Calculated properties

BiSbTe3 (No. 10), In_Sb, alloy with an ordered atomic arrangement | DD-RSH-CAM (remark: this charge state isn't settled) | shortest In–Te bond length, q = 0: 2.96 Å | displacement of In from the lattice site in charge state 0: 0.04 Å | shortest In–Te bond length, q = -2: 3.15 Å | displacement of In from the lattice site in charge state -2: 0.04 Å